Calculated properties

1. Mg2CdZnSe4 (space group I-42m), As on the Se site, site fraction 1/16: GGA-PBEsol (remark: doubtful) total magnetic moment per cell 0.333 Bohr magnetons, largest local spin magnetic moment μ_spin 0.107 Bohr magnetons
2. RbBeCl3 (space group C2/m), neutral vacant Cl site (4-fold site), 30 atoms per supercell: GGA-PBEsol total magnetic moment per cell 1 Bohr magnetons, largest local spin magnetic moment μ_spin 0.173 Bohr magnetons
3. SrMg2WN4 (space group Pmn21), neutral N vacancy (3-fold site), 32-atom cell: r²SCAN0 total magnetic moment per cell 1 Bohr magnetons, largest local spin magnetic moment μ_spin 0.228 Bohr magnetons
4. Cs4SSe (space group R-3m), P on the S site, site fraction 1/4: r²SCAN total magnetic moment per cell 1 Bohr magnetons
5. Mn4AlC2As (space group P-6m2), Zn on the As site, site fraction 1/4: HSE (remark: doubtful) total magnetic moment per cell 49.52 Bohr magnetons
6. H6AlO4I (space group C2/c), Sn on the Al site, site fraction 1/4: PBEsol+D3(BJ) total magnetic moment per cell 0.999 Bohr magnetons, largest local spin magnetic moment μ_spin 0.419 Bohr magnetons
7. ZrSHBr, neutral S on the Br site in a sheet, 48 atoms per supercell: HLE17 total magnetic moment per cell 1 Bohr magnetons, largest local spin magnetic moment μ_spin 0.058 Bohr magnetons
8. Mg2SiO4 (space group P-3m1), Zn on the Si site, site fraction 1/6: GGA-PBEsol total magnetic moment per cell 2 Bohr magnetons, largest local spin magnetic moment μ_spin 0.407 Bohr magnetons